Computed values

When NbVSe<sub>5</sub> (No. 5) is calculated with PBEsol (remark: doubtful: the cell and its end members may not have kept one structure), the ΔE<sub>mix</sub> vs. C2/c Nb<sub>2</sub>Se<sub>5</sub> and C2/c V<sub>2</sub>Se<sub>5</sub> is 6.995 meV atom⁻¹.